- rhombohedral PbSnTe2 in R-3m, no. 166: r²SCAN+rVV10 ρ 7.32 g/cm3, decomposition energy (negative if stable) 5 meV atom⁻¹, cohesion energy 3.28 eV atom⁻¹